{"formula": "As0.45Se0.39Ga0.16 glass", "xc": "r2SCAN meta-GGA", "remark": "a learned potential made the glass", "total dielectric constant (electronic + ionic)": 13.9}
{"formula": "Te0.63Sb0.3In0.07 glass", "xc": "r2SCAN with HSE06's shift", "remark": "a learned potential made the glass; this method failed a lab check: Tauc gap, between like materials", "theoretical Tauc gap [eV]": 0.736}
{"formula": "amorphous Hf50Ba24Si18La8 oxynitride with 42% N", "xc": "r2SCAN with HSE06's shift", "remark": "a learned potential made the glass", "theoretical Tauc gap [eV]": 3.41, "n(633 nm)": 2.156}
{"formula": "Al0.53Ta0.36La0.11O1.86 glass", "xc": "r2SCAN meta-GGA", "remark": "a learned potential made the glass", "total dielectric constant (electronic + ionic)": 13.1}
{"formula": "Ta0.48Ti0.38Al0.14O2.17 glass", "xc": "r2SCAN meta-GGA", "remark": "a learned potential made the glass", "total dielectric constant (electronic + ionic)": 18.1}
{"formula": "amorphous Si67B33 oxynitride with 38% N", "xc": "r2SCAN meta-GGA", "remark": "a learned potential made the glass", "total dielectric constant (electronic + ionic)": 5.18}
{"formula": "Hf0.73Sc0.27O1.87 glass", "xc": "r2SCAN with HSE06's shift", "remark": "a learned potential made the glass", "theoretical Tauc gap [eV]": 5.48, "n(633 nm)": 2.080}
{"formula": "Zn0.76Ga0.24Ox glass", "xc": "r2SCAN with HSE06's shift", "remark": "a learned potential made the glass", "n(633 nm)": 2.002}
{"formula": "Si0.55Al0.45O1.78 glass", "xc": "r2SCAN meta-GGA", "remark": "a learned potential made the glass", "total dielectric constant (electronic + ionic)": 5.34}
{"formula": "amorphous Si72Ba28 oxide", "xc": "r2SCAN meta-GGA", "remark": "a learned potential made the glass", "total dielectric constant (electronic + ionic)": 7.71}
{"formula": "silicon magnesium oxynitride glass (Si0.63Mg0.37O0.459N0.781)", "xc": "r2SCAN meta-GGA", "remark": "a learned potential made the glass", "total dielectric constant (electronic + ionic)": 9.17}
{"formula": "Zn0.5Sn0.29Ga0.21O1.4 glass", "xc": "r2SCAN meta-GGA", "remark": "a learned potential made the glass", "total dielectric constant (electronic + ionic)": 13.1}
{"formula": "Ge0.43Te0.37Se0.2 glass", "xc": "r2SCAN meta-GGA", "remark": "a learned potential made the glass", "total dielectric constant (electronic + ionic)": 21.6}
{"formula": "amorphous Si68Al20La12 oxide", "xc": "a learned potential", "density [g/cc]": 2.797, "atom density [atoms/nm³]": 67.78, "cation coordination number (average)": 4.357}
{"formula": "Pb0.5Si0.5O1.5 glass", "xc": "r2SCAN+rVV10", "remark": "a learned potential made the glass", "density [g/cc]": 5.732, "Young's modulus (Y) [GPa]": 42.7, "avg. CN of cations": 4.43, "average bond length [Å]": 2.074, "formation energy E_f [eV atom⁻¹]": -2.33}
{"formula": "amorphous Al82Sr13Zr5 oxide", "xc": "r2SCAN+rVV10", "remark": "a learned potential made the glass", "density [g/cc]": 3.483, "Young's modulus (Y) [GPa]": 116, "avg. CN of cations": 4.89, "average bond length [Å]": 1.983, "formation energy E_f [eV atom⁻¹]": -3.27}